Simulation summary

When BaBi2O5 in Cmcm is calculated with r²SCAN, the average Bader charge of Ba is 1.63 e, the average Bader charge of Bi is 2.18 e and the average Bader charge of O is -1.20 e.
When Sr3Ga2Si in Pnma is calculated with r²SCAN, the formation energy per atom is -0.45 eV per atom.